Calculated properties

r2SCAN run on tetragonal cerium platinum silicide (CePt2Si2) (P4/nmm) finished: 5d-projected electron count per Ce site in the occupied bands = 2.4, occupied Ce 5d band centre relative to EF = -2.96 eV, 4f-projected electron count per Ce site in the occupied bands = 1.1, occupied Ce 4f band centre relative to EF = -0.49 eV, 5d-projected electron count per Pt site in the occupied bands = 8.9, occupied Pt 5d band centre relative to EF = -4.37 eV
r2SCAN run on orthorhombic yttrium titanium germanide (YTiGe4) (Amm2) finished: 4p-projected electron count per Ge site in the occupied bands = 2.8, occupied Ge 4p band centre relative to EF = -3.33 eV
r2SCAN+rVV10 run on monoclinic NpH3F9 (Cc) finished: 2p-projected electron count per F site in the occupied bands = 5.3, occupied F 2p band center relative to the valence band maximum = -2.73 eV
r2SCAN run on RuTe2 (Pa-3) finished: 4d-projected electron count per Ru site in the occupied bands = 7.5, occupied Ru 4d band center relative to the valence band maximum = -1.49 eV, 5s-projected electron count per Te site in the occupied bands = 1.8, occupied Te 5s band center relative to the valence band maximum = -11.36 eV, 5p-projected electron count per Te site in the occupied bands = 4.0, occupied Te 5p band center relative to the valence band maximum = -3.28 eV
r2SCAN run on monoclinic Ti-Al-Sn compound Ti8AlSn2 (C2/m) finished: 5p-projected electron count per Sn site in the occupied bands = 3.2, occupied Sn 5p band centre relative to EF = -3.11 eV
r2SCAN+rVV10 run on tetragonal AuAs3Te4 (I4/mmm) finished: 5d-projected electron count per Au site in the occupied bands = 9.6, occupied Au 5d band centre relative to EF = -4.50 eV, 4s-projected electron count per As site in the occupied bands = 1.9, occupied As 4s band centre relative to EF = -10.87 eV, 4p-projected electron count per As site in the occupied bands = 3.3, occupied As 4p band centre relative to EF = -3.69 eV
r2SCAN+rVV10 run on orthorhombic CsTl2SbO4 (Pmn21) finished: 5p-projected electron count per Cs site in the occupied bands = 5.9, occupied Cs 5p band center relative to the valence band maximum = -7.94 eV, 6s-projected electron count per Tl site in the occupied bands = 1.7, occupied Tl 6s band center relative to the valence band maximum = -3.80 eV, 6p-projected electron count per Tl site in the occupied bands = 0.7, occupied Tl 6p band center relative to the valence band maximum = -3.11 eV
r2SCAN run on Co8IrS8 (Fm-3m) finished: 3d-projected electron count per Co site in the occupied bands = 7.9, occupied Co 3d band centre relative to EF = -2.13 eV, 5d-projected electron count per Ir site in the occupied bands = 7.7, occupied Ir 5d band centre relative to EF = -3.71 eV, 3p-projected electron count per S site in the occupied bands = 4.4, occupied S 3p band centre relative to EF = -5.76 eV